When hexagonal Ti4InGeC2 [#187] is calculated with HSE06 (remark: doubtful: it includes the strain energy of another functional's geometry), the formation enthalpy is -0.88 eV/atom.
When rhombohedral ordered Mg0.5Cd0.5Se0.5Te0.5 [#160] is calculated with r²SCAN, the electron effective mass is 0.16 m_0.
We ran HSE06 on trigonal TlMgAlCl6 [#149] and found that its calculated direct gap Eg,dir is 5.628 eV, its Voigt–Reuss–Hill shear modulus is 9.25 GPa, its Young's modulus (Voigt–Reuss–Hill average) is 24.19 GPa, its C11 is 46.50 GPa, its C12 is 19.23 GPa and its C13 is 12.23 GPa.
We ran HSE06+D3(BJ) on monoclinic C2MgN2S2 [#14] (in the C2HgN2S2 lattice) and found that its softest optical mode frequency at q = 0 (negative if unstable) is -45.12 cm^-1.
We ran PBEsol on orthorhombic Ti6HfNb2In3 [#65] (under biaxial strain of +2.4% in the (001) plane) (remark: without LO-TO splitting) and found that its top zone-centre optical mode is 236 cm^-1.
We ran vdW-DF2 on tetragonal TaNb2W3 [#123] and found that its density of states within about 0.4 eV of the Fermi energy is 0.730 states/eV per atom.
We ran PBEsol on cubic MgTiCuZn [#216] (at p = 10 GPa) and found that its softest optical mode frequency at q = 0 (negative if unstable) is 152.0 cm^-1.
When In4GaAs5 [Imm2] is calculated with HSE06, the calculated direct gap Eg,dir is 0.469 eV. When Ga0.2In0.8As (alloy, F-43m) is measured, the band gap is 0.51 eV (film, 300 K, direct; epitaxial single crystal on (100) GaAs, n = 1e17-1e18 cm-3, electroreflectance).